{"compound": "ordered Fe2Se0.5S2.5", "space_group": "C2", "method": "HSE06 hybrid DFT", "remark": "doubtful: it includes the strain energy of another functional's geometry", "energy relative to the composition-weighted average of Fe2Se3 and Fe2S3 in their R-3c forms [meV atom⁻¹]": 9.893}
{"compound": "CsRbK2Na4Se4", "space_group": "I4mm", "method": "r2SCAN meta-GGA", "average electron effective mass [m_e]": 0.27}
{"compound": "MoNi8", "space_group": "I4/mmm", "method": "HSE06 hybrid DFT", "remark": "doubtful: it includes the strain energy of another functional's geometry", "formation enthalpy [eV atom⁻¹]": 0.2}
{"compound": "TaNbC2", "space_group": "R3m", "method": "optB88-vdW", "average DOS within approximately ±0.4 eV of the Fermi level [states/eV per atom]": 0.142}
{"compound": "Li2H6PtO6", "space_group": "P-3", "system": "free-standing 2D crystal, layer count 1", "method": "r2SCAN meta-GGA", "remark": "doubtful: it includes the strain energy of another functional's geometry", "formation enthalpy [eV atom⁻¹]": -1.2}
{"compound": "Hf2TiSiGe", "space_group": "Cm", "method": "HSE06 hybrid DFT", "formation enthalpy [eV atom⁻¹]": -0.7}
{"compound": "MgCuPI", "space_group": "Pmm2", "system": "neutral P antisite on the Cu site (P_Cu), cell size N_atoms = 32", "method": "LAK", "average DOS within approximately ±0.4 eV of the Fermi level [states/eV per atom]": 0.382}
{"compound": "Pb3Sn2SSe4 (100)", "space_group": "I4/mmm", "system": "t_film = 8.5 Å", "method": "HSEsol", "E_vac − E_VBM [eV]": 4.8}
{"compound": "Zr3SiO8", "space_group": "I-42m", "system": "neutral missing Zr atom (v_Zr) (8-fold site), 24-atom supercell, elemental reference states", "method": "BLYP", "remark": "doubtful: it includes the strain energy of another functional's geometry", "formation energy [eV]": 16.4}
{"compound": "NaLiMnIBr3", "space_group": "P1", "method": "DFT (PBEsol)", "bulk modulus B [GPa]": 6}
{"compound": "AuCuSn2", "space_group": "R-3", "system": "(11-20) surface, 11.0 Å film", "method": "HSE06 hybrid DFT", "calculated band gap [eV]": 0.0}
{"compound": "Pd2FePt3Co2Ni2", "space_group": "I4mm", "method": "r2SCAN meta-GGA", "net spin moment [μB/atom]": 1.0}
{"compound": "MgPdGa", "space_group": "Pnma", "system": "(100) surface, 11.6 Å film", "method": "HSEsol", "average DOS within approximately ±0.2 eV of the Fermi level [states/eV per atom]": 0.340}
{"compound": "AgMnSe2", "space_group": "P-3m1", "method": "HSE06 hybrid DFT", "remark": "doubtful: it includes the strain energy of another functional's geometry", "formation enthalpy [eV atom⁻¹]": -0.5}
{"compound": "RuPt7Al8", "space_group": "Pm-3m", "method": "DFT-LDA", "remark": "doubtful: it includes the strain energy of another functional's geometry", "formation enthalpy [eV atom⁻¹]": -0.9}
{"compound": "SrCuSeF (100)", "space_group": "P4/nmm", "system": "t_film = 8.0 Å", "method": "r2SCAN meta-GGA", "EA [eV]": 2.2}